Calculated properties

SrCa2Sb2 (P-3m1)
functional: r2SCAN
density ρ: 3.74 g/cc
signed distance to the hull of all other phases (positive above): -24 meV atom⁻¹
cohesion energy: 3.47 eV atom⁻¹

cubic perovskite SrCoO3 (#221)
functional: r2SCAN
density ρ: 5.88 g/cc
signed distance to the hull of all other phases (positive above): 95 meV atom⁻¹
cohesion energy: 4.95 eV atom⁻¹
N(E_F): 0.52 per eV per atom
expt.: density = 5.605 g/cm³ (perovskite, from unit-cell volume)

HfZr2C2 (C2/c)
functional: r2SCAN
density ρ: 8.26 g/cc
signed distance to the hull of all other phases (positive above): 54 meV atom⁻¹
cohesion energy: 7.44 eV atom⁻¹
N(E_F): 0.45 per eV per atom

V2Rh5Si (Pbam)
functional: r2SCAN
density ρ: 10.03 g/cc
signed distance to the hull of all other phases (positive above): -16 meV atom⁻¹
cohesion energy: 5.75 eV atom⁻¹
N(E_F): 0.76 per eV per atom

O4 Se1 Sr1 (#88)
functional: r2SCAN
density ρ: 4.59 g/cc
signed distance to the hull of all other phases (positive above): 9 meV atom⁻¹
cohesion energy: 4.46 eV atom⁻¹
expt.: O4 Se1 Sr1 (orthorhombic): density = 4.23 g/cm³

A-type Y2O3
functional: r2SCAN
density ρ: 5.54 g/cc
signed distance to the hull of all other phases (positive above): 55 meV atom⁻¹
cohesion energy: 7.17 eV atom⁻¹
expt.: Y2O3 (Ia-3): cohesive energy = 7.257 eV per atom (heats of formation); Y2O3 (bcc, Ia-3): density = 5.03 g/cm³

Cu1 Gd2 O4 (#139)
functional: r2SCAN+U
density ρ: 8.20 g/cc
signed distance to the hull of all other phases (positive above): 8 meV atom⁻¹

B1 Br3 P4 S3 (#11)
functional: r2SCAN+D4
density ρ: 2.77 g/cc
signed distance to the hull of all other phases (positive above): 12 meV atom⁻¹

Li4 O8 Sn3 (#166)
functional: r2SCAN
density ρ: 5.27 g/cc
cohesion energy: 4.48 eV atom⁻¹

CrB-type VB (#63)
functional: r2SCAN
density ρ: 5.72 g/cc
signed distance to the hull of all other phases (positive above): -56 meV atom⁻¹
cohesion energy: 6.35 eV atom⁻¹
N(E_F): 0.28 per eV per atom
expt.: density = 5.44 g/cm³ (CrB type, pycnometry)

Ag3 Co1 F6 (#14)
functional: r2SCAN+U
density ρ: 6.03 g/cc
signed distance to the hull of all other phases (positive above): -4 meV atom⁻¹

MgTi2O4 (I41/a)
functional: r2SCAN+U
density ρ: 3.89 g/cc
signed distance to the hull of all other phases (positive above): -13 meV atom⁻¹
expt.: MgTi2O4 (spinel, Fd-3m): density = 4.05 g/cm³ (pycnometry)

B1 C1 Mo2 (#63)
functional: r2SCAN
density ρ: 8.63 g/cc
signed distance to the hull of all other phases (positive above): 63 meV atom⁻¹
cohesion energy: 6.55 eV atom⁻¹
N(E_F): 0.36 per eV per atom
expt.: density = 8.74 g/cm³ (from unit cell)

Co2 P1 S3 (#4)
functional: r2SCAN
density ρ: 4.99 g/cc
signed distance to the hull of all other phases (positive above): 36 meV atom⁻¹
cohesion energy: 4.12 eV atom⁻¹
N(E_F): 0.22 per eV per atom

Al1 Cu3 S4 (#121)
functional: r2SCAN
density ρ: 4.01 g/cc
signed distance to the hull of all other phases (positive above): 11 meV atom⁻¹
cohesion energy: 4.02 eV atom⁻¹
N(E_F): 0.80 per eV per atom

theta-Al2O3 (C2/m)
functional: r2SCAN
density ρ: 3.62 g/cc
signed distance to the hull of all other phases (positive above): 21 meV atom⁻¹
cohesion energy: 6.43 eV atom⁻¹
expt.: density = 3600 kg/m³, or 3.6 g/cm³ (θ, approximate value); Al2O3 (rhombohedral, R-3c): cohesive energy = 6.38 eV per atom (atomization enthalpy at 298 K, thermochemical cycle)

Cd3 Mg1 Te4 (#38)
functional: r2SCAN+rVV10
density ρ: 5.28 g/cc
signed distance to the hull of all other phases (positive above): 2 meV atom⁻¹
cohesion energy: 2.62 eV atom⁻¹

As1 S2 Sb2 (#12)
functional: rev-vdW-DF2
density ρ: 5.20 g/cc
signed distance to the hull of all other phases (positive above): -1 meV atom⁻¹
N(E_F): 0.00 per eV per atom
expt.: density = 5.21 g/cm³ (paakkonenite)

Bi1 Sb1 (#160)
functional: r2SCAN+rVV10
density ρ: 8.28 g/cc
signed distance to the hull of all other phases (positive above): -8 meV atom⁻¹
cohesion energy: 2.69 eV atom⁻¹
expt.: Bi1 Sb1 (R-3m): density = 8.392 g/cm³ (284.15 K, specific gravity of Bi-Sb alloy)

K7TaAs4 (Pmn21)
functional: r2SCAN
density ρ: 3.22 g/cc
signed distance to the hull of all other phases (positive above): -34 meV atom⁻¹
cohesion energy: 2.75 eV atom⁻¹

Cd1 In1 P1 S1 (#160)
functional: r2SCAN
density ρ: 4.71 g/cc
signed distance to the hull of all other phases (positive above): 12 meV atom⁻¹
cohesion energy: 3.03 eV atom⁻¹

Ir1 Zr3 (#121)
functional: r2SCAN
density ρ: 9.30 g/cc
signed distance to the hull of all other phases (positive above): 1 meV atom⁻¹
cohesion energy: 6.62 eV atom⁻¹
N(E_F): 1.00 per eV per atom

Al1 O6 Sc3 (#148)
functional: r2SCAN
density ρ: 3.90 g/cc
signed distance to the hull of all other phases (positive above): -1 meV atom⁻¹
cohesion energy: 6.99 eV atom⁻¹

Ga1 Lu1 Pd1 (#189)
functional: r2SCAN
density ρ: 10.56 g/cc
signed distance to the hull of all other phases (positive above): 57 meV atom⁻¹
cohesion energy: 4.62 eV atom⁻¹
N(E_F): 0.44 per eV per atom